{"formula": "HfCo₃Ga₂", "sg": "No. 65", "xc": "r²SCAN", "net magnetic moment μ [μB/atom]": 0.00}
{"formula": "Mn₃FePd₁₂", "sg": "No. 123", "xc": "r²SCAN", "net magnetic moment μ [μB/atom]": 1.20}
{"formula": "PaCo2Ni", "sg": "P4/mmm", "xc": "r²SCAN", "net magnetic moment μ [μB/atom]": 0.16}
{"formula": "HfNb2Se6", "sg": "C2/m", "xc": "r²SCAN+rVV10", "net magnetic moment μ [μB/atom]": 0.00}
{"formula": "TlTiVF6", "sg": "C2/c", "xc": "r²SCAN+U", "net magnetic moment μ [μB/atom]": 0.00}
{"formula": "K₃BiPu₂O₉", "sg": "No. 5", "xc": "r²SCAN+U", "net magnetic moment μ [μB/atom]": 0.00}
{"formula": "CsPbPuI₆", "sg": "No. 149", "xc": "r²SCAN+U", "net magnetic moment μ [μB/atom]": 0.56}
{"formula": "CoIrSi", "sg": "No. 62", "xc": "r²SCAN", "net magnetic moment μ [μB/atom]": 0.46}
{"formula": "La₃Ni₆Rh₂Pt", "sg": "No. 166", "xc": "r²SCAN", "net magnetic moment μ [μB/atom]": 0.20}
{"formula": "Li₂OsBr₆", "sg": "No. 162", "xc": "r²SCAN+rVV10", "net magnetic moment μ [μB/atom]": 0.00}
{"formula": "Na₂CrCl₆", "sg": "No. 14", "xc": "r²SCAN+U", "net magnetic moment μ [μB/atom]": 0.22}
{"formula": "ScIn", "sg": "No. 63", "xc": "r²SCAN", "net magnetic moment μ [μB/atom]": 0.20}